gaseous CMe, name: methylcarbon
functional: CCSD(T)//ωB97X-D3(BJ)
adiabatic electron affinity (AEA): 0.51 eV

gaseous TiCl(NH2)2, name: diamidochlorotitanium
functional: r²SCAN-D4//ωB97X-D3(BJ)
remark: not checked against measurements; a ground state's spin is unsure
adiabatic electron affinity (AEA): 0.41 eV
anion vertical detachment energy: 0.87 eV

gaseous NbBr, name: niobium monobromide
functional: r²SCAN-D4//ωB97X-D3(BJ)
remark: not checked against measurements; a ground state's spin is unsure
adiabatic electron affinity (AEA): 1.25 eV
anion vertical detachment energy: 1.38 eV

gaseous ZnMe(SiMe3), name: methyl(trimethylsilyl)zinc
functional: r²SCAN-D4//ωB97X-D3(BJ)
remark: not checked against measurements; the ion is at best metastable
adiabatic electron affinity (AEA): -0.17 eV
anion vertical detachment energy: 0.36 eV

gaseous AlMe2(NHtBu), name: (tert-butylamido)dimethylaluminium
functional: PBE0-D3(BJ)//ωB97X-D3(BJ)
remark: not checked against measurements; the ion is at best metastable
adiabatic electron affinity (AEA): -0.15 eV
anion vertical detachment energy: 0.53 eV

gaseous Ir(OMe), name: methoxoiridium
functional: ωB97M-V//ωB97X-D3(BJ)
remark: not checked against measurements; a ground state's spin is unsure
adiabatic electron affinity (AEA): 1.28 eV

gaseous SeO2Cl, name: chlorodioxoselenium
functional: PBE0-D3(BJ)//ωB97X-D3(BJ)
remark: this method's mean absolute error is over its lab check's limit
adiabatic electron affinity (AEA): 4.35 eV

gaseous SiMe(OH), name: hydroxo(methyl)silicon
functional: r²SCAN-D4//ωB97X-D3(BJ)
remark: not checked against measurements; more diffuse functions might bind the anion more; the ion is at best metastable
adiabatic electron affinity (AEA): 0.24 eV
anion vertical detachment energy: 0.32 eV

gaseous B(CF3)2, name: bis(trifluoromethyl)boron
functional: B2GP-PLYP-D3(BJ)//ωB97X-D3(BJ)
remark: not checked against measurements; a ground state's spin is unsure
adiabatic electron affinity (AEA): 2.07 eV
anion vertical detachment energy: 2.45 eV

gaseous AlMe3(PH3), name: trimethyl(phosphine)aluminium
functional: CCSD(T)//ωB97X-D3(BJ)
remark: not checked against measurements; the ion is at best metastable; a dipole-bound anion wouldn't show in this basis
adiabatic electron affinity (AEA): -0.19 eV

gaseous CF3CH2CF3, name: 1,1,1,3,3,3-hexafluoropropane
functional: r²SCAN-D4//ωB97X-D3(BJ)
remark: not checked against measurements; the ion is at best metastable
adiabatic electron affinity EA_ad (anion undergoes rearrangement): -0.30 eV
E(neutral) − E(anion) at the rearranged anion geometry: 3.27 eV

gaseous Rh(EtCp)(cod), name: (1,5-cyclooctadiene)(ethylcyclopentadienyl)rhodium
functional: B2GP-PLYP-D3(BJ)//ωB97X-D3(BJ)
remark: not checked against measurements; the ion is at best metastable
adiabatic electron affinity (AEA): -0.40 eV
anion vertical detachment energy: 0.20 eV

gaseous BMe2(OAc), name: (acetato)dimethylborane
functional: B2GP-PLYP-D3(BJ)//ωB97X-D3(BJ)
remark: not checked against measurements; the ion is at best metastable; a dipole-bound anion wouldn't show in this basis
adiabatic electron affinity (AEA): -0.37 eV

gaseous NbO(NH2), name: amidooxoniobium
functional: PBE0-D3(BJ)//ωB97X-D3(BJ)
remark: not checked against measurements; a ground state's spin is unsure
adiabatic electron affinity (AEA): 1.00 eV
anion vertical detachment energy: 1.21 eV

gaseous GaMe(PH3), name: methyl(phosphine)gallium
functional: CCSD(T)//ωB97X-D3(BJ)
remark: not checked against measurements; a structure keeps a stray imaginary mode; more diffuse functions might bind the anion more; the ion is at best metastable
adiabatic electron affinity (AEA): -0.05 eV
anion vertical detachment energy: 0.13 eV

gaseous BCl2(OSiMe3), name: dichloro(trimethylsiloxy)borane
functional: B2GP-PLYP-D3(BJ)//ωB97X-D3(BJ)
remark: not checked against measurements; the ion is at best metastable; a dipole-bound anion wouldn't show in this basis
adiabatic electron affinity (AEA): -0.24 eV

gaseous SiHEt2, name: diethylhydridosilicon
functional: CCSD(T)//ωB97X-D3(BJ)
adiabatic electron affinity (AEA): 1.09 eV

gaseous PH2PH
functional: ωB97M-V//ωB97X-D3(BJ)
remark: not checked against measurements
adiabatic electron affinity (AEA): 1.56 eV

gaseous AlF3(NHMe2), name: (dimethylamine)trifluoroaluminium
functional: CCSD(T)//ωB97X-D3(BJ)
remark: not checked against measurements; the ion is at best metastable; a dipole-bound anion wouldn't show in this basis
adiabatic EA (anion relaxes to weakly associated fragments): -0.69 eV

gaseous SiH3(NSi2H6), name: trisilylamine (TSA)
functional: B2GP-PLYP-D3(BJ)//ωB97X-D3(BJ)
remark: not checked against measurements; the ion is at best metastable
adiabatic electron affinity (AEA): -0.87 eV
anion vertical detachment energy: 0.96 eV

gaseous Ru(PhEt)(cod), name: (1,5-cyclooctadiene)(ethylbenzene)ruthenium
functional: ωB97M-V//ωB97X-D3(BJ)
remark: not checked against measurements; the ion is at best metastable; a dipole-bound anion wouldn't show in this basis
adiabatic electron affinity (AEA): -0.44 eV

gaseous GeH2(PMe3), name: dihydrido(trimethylphosphine)germanium
functional: CCSD(T)//ωB97X-D3(BJ)
remark: not checked against measurements; the ion is at best metastable; a dipole-bound anion wouldn't show in this basis
adiabatic EA (anion relaxes to weakly associated fragments): -0.13 eV

gaseous Mo(NtBu)H, name: (tert-butylimido)hydridomolybdenum
functional: PBE0-D3(BJ)//ωB97X-D3(BJ)
remark: not checked against measurements; a ground state's spin is unsure
adiabatic electron affinity (AEA): 0.64 eV
anion vertical detachment energy: 0.66 eV

gaseous WBr2, name: tungsten dibromide
functional: PBE0-D3(BJ)//ωB97X-D3(BJ)
remark: not checked against measurements; a ground state's spin is unsure
adiabatic electron affinity (AEA): 2.05 eV
anion vertical detachment energy: 2.27 eV